With r²SCAN, we obtain for Cd3HgTe4 (space group Pm) a calculated bandgap energy of 0.60 eV. Experimentally, Cd0.75Hg0.25Te (alloy, F-43m) has an optical gap of 1.15 eV (film, electrodeposited as x = 0.72, annealed at 300 C with Hg loss, optical absorption). Calculations on orthorhombic In2SiO5 (space group No. 62) with HSE06@PBE yield a calculated minimum direct band gap of 3.784 eV. Calculations on tetragonal BaSrHf2O6 (space group No. 123) with LAK yield a calculated minimum direct band gap of 4.482 eV. With PBE, we obtain for orthorhombic ZrPbSi2O8 (space group No. 47) (7.5 GPa) a cell length a of 3.002 Å, a unit-cell edge length b of 6.489 Å, a c lattice constant of 6.610 Å, a mass density of 6.223 g/cm3 and a mean nearest-neighbour distance of 1.894 Å. Calculations on Ta2Re2S7Se (space group P3m1) with PBE+D3(BJ) yield a DOS within ~0.4 eV of EF of 0.705 states/eV per atom, a spin polarisation of the electronic states near the Fermi level of 1.71 % and a highest spin magnetic moment among all atomic sites of 0.182 μB. With SevenNet-0 (machine-learned potential), we obtain for W3PtSi5 (space group Imm2) a G_VRH of 39.65 GPa and a VRH-averaged elastic modulus E of 111.5 GPa. With WC, we obtain for cubic In3AlP4 (space group No. 215) (+2.4% biaxial strain parallel to (001), zero out-of-plane strain) a reciprocal of the direction-averaged inverse hole effective mass of 0.176 m_0, a total energy per atom referenced to zero strain of 12.17 meV per atom and a half-trace of the in-plane stress tensor (compression negative) of 3.472 GPa. Calculations on monoclinic CrPtS4 (space group No. 10) (+1.5% uniaxial strain parallel to [001]) with rev-vdW-DF2 yield a cell length a of 4.976 Å, a unit-cell edge length b of 3.483 Å, a c lattice constant of 6.083 Å, a mass density of 5.912 g/cm3, a mean nearest-neighbour distance of 2.374 Å and a shortest S–neighbor distance in the first coordination shell of 2.369 Å. With PET-OMat-S (machine-learned potential), we obtain for RbLi2PbSe4 (space group I4mm) a mean atomic volume of 25.2 Å³ per atom. Calculations on tetragonal La2S2Te (space group No. 139) with GW (G₀W₀@PBE) yield a calculated minimum direct band gap of 1.918 eV. With PBEsol, we obtain for orthorhombic K2TaNbO6 (space group No. 38) a calculated bandgap energy of 1.78 eV. Experimentally, KTa0.5Nb0.5O3 (alloy) has a band gap of 3.6 eV. With r²SCAN+D3(BJ), we obtain for an isolated sheet of Ga2SeS (remark: doubtful) a CBM depth below vacuum of 3.72 eV. With SCAN, we obtain for tetragonal niobium phosphide (NbP) (space group No. 109) a mean atomic volume of 15.8 Å³ per atom. Calculations on monoclinic Hf3ZrSe8 (space group No. 12) (+1% (100) biaxial strain) with PBE+D3(BJ) yield a mean atomic volume of 24.6 Å³ per atom. Calculations on tetragonal CuSn4 (space group No. 139) with PBEsol yield a DOS within ~0.2 eV of EF of 0.429 states/eV per atom. With PBEsol, we obtain for tetragonal BaAl2TiO6 (space group No. 123) a mean atomic volume of 10.2 Å³ per atom.